Simulation summary

rev-vdW-DF2 predicts that CH₃NHCH on the Si-terminated (111) surface of CoSi₂ has a net charge of the adsorbed species by Bader analysis of -0.92 e, a ΔΦ upon adsorption (1 adsorbate per 1.12 nm²) of -0.94 eV and a highest harmonic wavenumber of the adsorbate of 3225 cm⁻¹. transition-state theory on r2SCAN+rVV10 gives the reaction MoO2Cl2 → MoO2Cl* + Cl* at a full inhibitor layer of bis(dimethylamino)dimethylsilane (bound by SiMe2(NMe2)2 → SiC6H17N2* + ½ H2; 1.2 per nm²) on bare Pt(111) (1.67 nm² cell, gas at 10 Pa) (remark: not checked against measurements; from a constrained structure, not a true saddle; with estimated vibrations) a log10 of the rate constant of the reverse reaction in s⁻¹ at 400 °C of 11.5 and a log10 of the forward turnover frequency in s⁻¹ at 400 °C, neglecting the reverse reaction of 4.2. r2SCAN+rVV10 predicts that a 5-layer stack of MoS2 in AbA BcB CaC BcB CaC stacking (atomic planes listed from the bottom, A/B/C for anions and a/b/c for cations) (remark: not checked against measurements) has a V_5 − V_4 (mean electrostatic potential at each layer's atoms, layers numbered from the bottom) of -61.6 mV and a sheet density of electrons donated by layer 4 to layer 5 above of 1.81 ×10¹² cm⁻². PBEsol ΔSCF on r2SCAN+rVV10 geometries gives an N atom (in C6H18N3Ti; bonded to 2 C and Ti; one of 2 alike) of the adsorbed product of the step O-H* + Ti(NMe2)4 → O-Ti(NMe2)3* + HNMe2 on a-InGaZnO₄ (6.9 OH/nm²) (coverage = 0.86/nm2) (remark: not checked against measurements; one small patch, and a learned potential made the glass; the surface is metastable, as it has a lower form; the product may have lower forms) a N 1s binding energy minus that of N bonded to 2 C and Ti in gas-phase Ti(NMe2)4 of -0.73 eV. PBEsol predicts that a foreign Si atom on the (0001) crystal face of ruthenium (P6₃/mmc, hexagonal) ((01-19) vicinal slab, no reconstruction, alternating A/B steps, avg. terrace width 10.5 Å, step type: B (close-packed, triangular microfacet), coverage: 1 Si per 8.1 Å of step, adatom site: terrace hcp) has a height h above the ideal (unrelaxed) terrace of 1.65 Å and a minimum Si-Ru distance of 2.35 Å. HSE06 predicts that S on Ge's site in diamond-cubic Ge (Fd-3m) (net spin 1 μB at charge +1 and 0 μB at charge 0) (remark: it has rearranged away from the named sites; such values missed their lab check) has a relaxation energy in charge state 0, from the equilibrium geometry of charge state +1 of 0.14 eV. r2SCAN gives an O atom (bonded to 2 In, 1 Ga and 1 Zn; 3.00 Å from the defect) at interstitial H (charge +1; as a hydroxyl; nearest metals Ga at 2.3 Å, Zn at 2.6 Å, Ga at 2.9 Å, In at 3.1 Å and Ga at 3.2 Å) in amorphous mixed oxide of indium, gallium and zinc in the atomic proportions 2:2:1 (remark: not checked against measurements; a learned potential made the glass; includes a lasting rearrangement of the glass; without the cell's charged background, about 0.2 eV higher per unit of positive charge; with the core hole its sign may differ) an O 1s BE shift (initial state only) vs. mean O BE of the defect-free film of 0.94 eV and an initial-state O 1s core-level binding energy shift relative to the same atom in the defect-free structure of -0.02 eV. RPBE//rev-vdW-DF2 predicts that O loss from CO₂* to give CO* and O* on the Si-terminated (112) facet of tetragonal-phase MoSi₂ already covered by 12.1 O adatoms per nm² (cell cross-section 1.24 nm^2) (remark: the surface itself rearranges; the layer rearranges into a higher form than its reference, and a lower one may exist; the layer has a lower arrangement that the search missed; the barrier may be too high, as the path starts above the reactants' lowest state; may include a further rebuilding of the surface) has a reverse reaction barrier with respect to separately adsorbed products of 1.28 eV.